Task: estimate the r2SCAN ΔSCF on r2SCAN+rVV10 geometries result for a surface Ru atom (bonded to O and 9 Ru, and to Mo of the adsorbate; 1.1 Å below the adsorbate-free surface's top heavy atom) beside intact adsorbed Mo(C6H6)2 on Ru(0001)-(2×2) with 0.25 ML of O in hcp sites (coverage 0.99 × 10¹⁴ cm⁻²) (remark: its lab check passed, but had no case like this; partly dissociated, with a bond stretched by over 18%; at best metastable, as a reacted form is lower; a bond of the surface opens).
Answer: Ru 3d5/2 core-level binding energy (CLBE, Fermi-level reference, aligned to one measured peak) 280.00 eV, Ru 3d5/2 core-level shift with respect to the substrate line 0.00 eV, Ru 3d5/2 core-level shift excluding final-state screening, relative to the same line of the substrate 0.07 eV and ΔBE_final(Ru 3d5/2) vs. substrate peak -0.07 eV